* LaGe/Ge (110) stack: r2SCAN with HSE06 band edges electron barrier height 0.65 eV, hole barrier height 0.00 eV
* 4H-SiC with an amorphous B0.5Mg0.5O0.91N0.23 overlayer: r2SCAN with hybrid band edges (remark: a learned potential made the glass) hole barrier height 2.669 eV